Computed values

Sr2NiO2Cl2 [I4/mmm, No. 139], ferromagnetic (101) planes stacked antiferromagnetically by DFT (PBEsol) → density 4.702 g/cm³, mean distance to the nearest neighbour 2.399 Å